* dissociative electron attachment to gas-phase SiF3(OSiH3) yielding F⁻ and SiF2(OSiH3): r2SCAN-D4//ωB97X-D3(BJ) (remark: not checked against measurements) thermochemical threshold energy at 0 K 3.58 eV
* gas-phase dissociative electron attachment e⁻ + InMe2(vinyl) → InMe(vinyl)⁻ + CH3: CCSD(T)//ωB97X-D3(BJ) (remark: not checked against measurements) thermochemical threshold energy at 0 K 1.27 eV
* gas-phase dissociative ionization e⁻ + HfBr(NMe2) → HfBr⁺ + NMe2 + 2 e⁻: r2SCAN-D4//ωB97X-D3(BJ) (remark: not checked against measurements; the spin-orbit correction may lower a closed shell slightly too much) thermochemical threshold energy at 0 K 10.85 eV
* the gas-phase ion-pair formation e⁻ + RhH(PF3)2 → RhH(PF3)⁺ + PF3⁻ + e⁻: B2GP-PLYP-D3(BJ)//ωB97X-D3(BJ) (remark: not checked against measurements) thermochemical threshold energy at 0 K 10.08 eV